First-principles data

r²SCAN on HSE06 geometries gives boron at the gallium position adjacent to the gallium vacancy in zinc blende gallium arsenide (charge -1, spin 1, about Cs symmetry, nucleus: As with 1 B at 2.12 Å and 2 Ga at 2.50 Å, with the most spin) a quadrupole coupling eQVzz/h of ⁷⁵As of 31.7 MHz and a net spin on the atom (in its Voronoi cell) of 0.365 electrons.